* Ni3Co (space group I4/mmm, no. 139): DFT-HSE06 (remark: doubtful: the run may have ended in a false, metastable or unconverged electronic or spin state) magnetic moment per atom 1.07 μB/atom; vs experimental value: Ni3Co (Fm-3m): saturation moment per atom 0.9 μB (extrapolated to 0 K and infinite field, magnetic induction)
* AlGaSe3 (space group Cmc21, no. 36): SevenNet-0+D3(BJ) (machine-learned potential) formation energy per atom -0.72 eV atom⁻¹
* ordered In0.8Ga0.2As0.8Sb0.2 (space group Imm2, no. 44), (100)-oriented surface, 8.6 Å thin film: DFT-PBEsol EA 4.08 eV
* H2P2ZrO6 (space group P-3, no. 147), isolated sheet, layer number N = 1: TASK ionization potential 7.34 eV
* IrCaSr3O6 (space group R-3c, no. 167), P-on-O substitution (P_O), 1-in-24 replacement: r²SCAN+D3(BJ) (remark: doubtful: it includes the strain energy of another functional's geometry) substitutional energy 5.09 eV
* Hf3S3Se2Te (space group R3, no. 146), isolated sheet, layer number N = 1: r²SCAN+D3(BJ) cleaving energy 0.32 J/m^2
* SnAg2STe2 (space group Cmc21, no. 36): DFT-HSE06 absorption edge at α = 10 μm⁻¹ 1.598 eV, reflectance (589 nm) 25.59 %, refractive index at a wavelength of 589 nm 2.936, optical constant k at λ = 589 nm 0.539, refractive index at a wavelength of 193 nm 1.927, optical constant k at λ = 193 nm 1.821
* RhIr9Nb2 (space group P4/mmm, no. 123), Au-on-Ir substitution (Au_Ir) (site 2 of 4), 11.1% Au substitution: vdW-DF3-opt1 N(E) within ~0.4 eV of EF 0.868 states/eV per atom
* MoZrTi2C4 (space group R3m, no. 160), (11-20)-oriented surface, 7.8 Å thin film: DFT-HSE06 (remark: doubtful: it includes the strain energy of another functional's geometry) E_surf 3.31 J/m^2
* Ca3CuIn3Si2 (space group P-62m), (10-10) surface, 6.2 Å film: DFT (LDA) work function Φ 3.60 eV
* SnCa2Te3 (space group Immm, no. 71): r²SCAN-L average electron effective mass 0.15 mₑ
* W3TaS7Te (space group P1, no. 1): r²SCAN+D3(BJ) lattice parameter a 3.255 angstrom, length of lattice vector b 5.624 angstrom, c-axis lattice parameter 12.99 angstrom
* MoWSnS6 (space group Cm, no. 8), isolated sheet, layer number N = 1: HSE06+D3 mean nearest-neighbour (NN) spacing 2.419 angstrom, z_max − z_min of the atomic positions 3.161 angstrom, lattice parameter a 3.270 angstrom, length of lattice vector b 17.43 angstrom
* molybdite (molybdic oxide), Re-on-Mo substitution (Re_Mo), 25% Re substitution: DFT (LDA) calculated energy separation between the highest filled and lowest empty states 0.000 eV
* Ga6Pd2Ni2Ca (space group Amm2, no. 38): PET-OMat-S (machine-learned potential) bulk elastic modulus 99 GPa
* SnInLaCa (space group F-43m, no. 216), neutral native Sn interstitial (Sn_i), periodic cell with 32 atoms: DFT-r2SCAN N(E) within ~0.4 eV of EF 0.577 states/eV per atom
* Zn3HgCd2Se6 (space group Cm, no. 8), S-on-Se substitution (S_Se) (next to 1 Cd, 2 Hg and 1 Zn), 1-in-18 replacement: HSEsol calculated largest eigenvalue gap in the neighborhood of the Fermi level 1.473 eV, calculated energy separation between the highest filled and lowest empty states 1.473 eV
* InRh2Ta2 (space group I4/mmm, no. 139): r²SCAN+SOC calculated electronic band gap 0.00 eV
* CoCaF4 (space group I41/a, no. 88), (101)-oriented surface, 9.4 Å thin film: DFT-HSE06 maximum local spin moment 2.712 μ_B
* PtCoFe (space group I4mm, no. 107), (100)-oriented surface, 5.3 Å thin film: MS0 magnetic moment per atom 1.82 μB/atom
* Sc4CNO2 (space group I4/mmm, no. 139), (100)-oriented surface, 9.0 Å thin film: vdW-DF-C09 calculated electronic band gap 0.00 eV
* PdK2S2 (space group Immm, no. 71), (100)-oriented surface, 9.0 Å thin film: SCAN+rVV10 (remark: doubtful: it includes the strain energy of another functional's geometry) E_surf 1.07 J/m^2
* RhY3 (space group Pnma, no. 62), (100)-oriented surface, 10.6 Å thin film: DFT-PBEsol E_surf 1.32 J/m^2
* Hf6N5 (space group C2/m), neutral H interstitial, 33-atom cell, N-rich: r²SCAN-L (remark: doubtful: it includes the strain energy of another functional's geometry) formation enthalpy -0.20 eV